Computed values

Compound & Space group & Case & Method & Remark & Result \\
\hline
Hf3S4Te2 & C2/m, No. 12 & niobium at the hafnium position (Nb_Hf) (5-fold site), 1-in-9 replacement & r2SCAN-L & doubtful: it includes the strain energy of another functional's geometry & substitution energy 2.30 eV \\
ZrTiAg intermetallic & P4/nmm, No. 129 & - & LDA & doubtful: it includes the strain energy of another functional's geometry & energy of formation -0.06 eV/atom \\
ordered MoS0.5Se0.5Te & Cm, No. 8 & free-standing 2D crystal, 1 monolayer & r2SCAN+D3(BJ) & - & mean electron mass 0.52 m_e \\
YCoGa intermetallic & P-62m, No. 189 & (10-10)-oriented surface, 17.9 Å thick film & HSE06 & - & computed band gap 0.00 eV \\